Computed values

WMoCr (100) (P4/nmm), thickness t = 4.6 Å by HSE06 hybrid DFT (remark: doubtful) → density of electronic states g(E) within roughly 0.2 eV on either side of the Fermi level 0.744 states/eV per atom
NiFe (101) (I4$_1$/amd), thickness t = 12.5 Å by HSE12s → density of electronic states g(E) within roughly 0.2 eV on either side of the Fermi level 0.261 states/eV per atom, spin polarization P close to the Fermi level -24.39 %, largest on-site spin moment 3.424 μB
LaY$_5$Bi$_6$ (010) (C2/m), thickness t = 20.0 Å by r²SCAN+SOC → density of electronic states g(E) within roughly 0.2 eV on either side of the Fermi level 0.232 states/eV per atom
SrPtGe (001) (P2$_1$3), thickness t = 9.9 Å by MS1 → density of electronic states g(E) within roughly 0.2 eV on either side of the Fermi level 0.485 states/eV per atom
Pd$_5$Te (010) (C2/m), thickness t = 7.9 Å by HSEsol → density of electronic states g(E) within roughly 0.2 eV on either side of the Fermi level 0.434 states/eV per atom
MgWRh$_2$ (110) (P4/mmm), thickness t = 4.0 Å by r²SCAN+SOC → density of electronic states g(E) within roughly 0.2 eV on either side of the Fermi level 0.792 states/eV per atom
Ti$_2$RuAl$_3$ (10$\bar{1}$0) (P6$_3$/mmc), thickness t = 13.2 Å by HISS+SOC → density of electronic states g(E) within roughly 0.2 eV on either side of the Fermi level 0.591 states/eV per atom
VW$_2$GeSi$_5$ (I4mm) by rMS-RPBEl → density of electronic states g(E) within roughly 0.2 eV on either side of the Fermi level 0.261 states/eV per atom
YCu$_3$P$_2$ (11$\bar{2}$0) (P$\bar{3}$m1), thickness t = 7.9 Å by r2SCAN meta-GGA → density of electronic states g(E) within roughly 0.2 eV on either side of the Fermi level 0.098 states/eV per atom
Sc$_2$Pd$_2$Ga (Immm) by vdW-DF3-opt1 → density of electronic states g(E) within roughly 0.2 eV on either side of the Fermi level 0.698 states/eV per atom
IrCo (P-3m1), (10-10) surface, 9.2 Å film by HISS → density of electronic states g(E) within roughly 0.2 eV on either side of the Fermi level 0.379 states/eV per atom, spin polarization P close to the Fermi level 5.18 %, largest on-site spin moment 2.283 μB
Ti$_5$Cu (100) (Cmmm), thickness t = 8.0 Å by r2SCAN meta-GGA → density of electronic states g(E) within roughly 0.2 eV on either side of the Fermi level 1.404 states/eV per atom
ScHfAg, (001) film, about 12 Å thick ({001} on the underlying tetragonal axes), with Li for the outermost Sc by HSE06 hybrid DFT → density of electronic states g(E) within roughly 0.2 eV on either side of the Fermi level 0.661 states/eV per atom
Zr$_2$TiAu (110) (P4/mmm), thickness t = 6.6 Å by HSE06 hybrid DFT → density of electronic states g(E) within roughly 0.2 eV on either side of the Fermi level 0.840 states/eV per atom
Ta$_2$WMo$_3$N$_4$ (110) (P4mm), thickness t = 4.2 Å by DFT (PBEsol) → density of electronic states g(E) within roughly 0.2 eV on either side of the Fermi level 0.895 states/eV per atom
TiFeCuAl (110) (F$\bar{4}$3m), thickness t = 12.4 Å by DFT (PBEsol) → density of electronic states g(E) within roughly 0.2 eV on either side of the Fermi level 0.849 states/eV per atom
Cu$_6$InSn (11$\bar{2}$0) (P$\bar{6}$m2), thickness t = 5.4 Å by HSE06 hybrid DFT → density of electronic states g(E) within roughly 0.2 eV on either side of the Fermi level 0.262 states/eV per atom
Y$_4$Ag (101) (I4/mmm), thickness t = 10.4 Å by r2SCAN meta-GGA → density of electronic states g(E) within roughly 0.2 eV on either side of the Fermi level 1.398 states/eV per atom
AuIn (10$\bar{1}$0) (P6$_3$/mmc), thickness t = 11.2 Å by DFT-LDA → density of electronic states g(E) within roughly 0.2 eV on either side of the Fermi level 0.381 states/eV per atom
Heusler NbNi$_2$Ga (110) (Fm$\bar{3}$m), thickness t = 6.3 Å by MS1 → density of electronic states g(E) within roughly 0.2 eV on either side of the Fermi level 0.852 states/eV per atom
MnRhP (Pnma), (001) surface, 14.0 Å film by DFT (PBEsol) → density of electronic states g(E) within roughly 0.2 eV on either side of the Fermi level 0.433 states/eV per atom, spin polarization P close to the Fermi level -4.47 %, largest on-site spin moment 3.447 μB
Nb$_2$Al$_3$ (100) (C2/m), thickness t = 10.4 Å by DFT (PBEsol) → density of electronic states g(E) within roughly 0.2 eV on either side of the Fermi level 0.526 states/eV per atom
Ag$_2$Zn$_2$Sn (100) (P4/mbm), thickness t = 11.8 Å by HSE12s (remark: doubtful) → density of electronic states g(E) within roughly 0.2 eV on either side of the Fermi level 0.278 states/eV per atom
Y$_2$Hf$_2$N$_3$ (C2/m) by EV93 → density of electronic states g(E) within roughly 0.2 eV on either side of the Fermi level 0.326 states/eV per atom